amorphous InGaZnO4 quenched at 270 K/ps, O atom (bonded to 2 In and 1 Ga; to 2 In, 1 Ga and 1 Zn without the defect; 3.51 Å from the defect) at interstitial H (charge +1; as a hydroxyl; nearest metals Ga at 2.6 Å, Zn at 2.7 Å, In at 2.7 Å, In at 3.0 Å and In at 3.0 Å)
functional: DFT-r2SCAN
remark: not checked against measurements; a learned potential made the glass; includes a lasting rearrangement of the glass; without the cell's charged background, about 0.2 eV higher per unit of positive charge; with the core hole its sign may differ
O 1s binding energy shift in the initial-state approximation, relative to the O mean in the pristine film: 0.62 eV
initial-state chemical shift of the O 1s XPS binding energy from the same atom's defect-free value: -0.01 eV